Calculated properties

| Compound | Space group | Case | Theory | Remark | Result |
|---|---|---|---|---|---|
| ZrSiTe (zirconium silicon telluride) | P4/nmm | neutral interstitial Te (Teᵢ), 24-atom host supercell, chemical potentials taken from the elemental phases | GGA-PBE | doubtful: it includes the strain energy of another functional's geometry | formation energy E_f 5.1 eV |
| SSb₂Te₂ | R3m | neutral Te vacancy (VTe) (3-fold site), simulation box of 35 atoms | GGA-PBE | - | calculated HOMO-LUMO gap 0.198 eV |